Computed values

DFT-PBE run on lanthanum cerium nickel oxide LaCeNiO4 in I4mm, #107 (remark: doubtful) finished: E_f = -2.57 eV per atom
PBE+U run on cesium iron vanadium oxide CsFeV2O7 in P2/c, #13 finished: E_f = -2.21 eV per atom